First-principles data

According to r²SCAN-L, P substituting for S in AgCu2TiS4 (space group I-42m) (1 in 16) has a density of states within about 0.4 eV of the Fermi level of 0.494 states/eV per atom.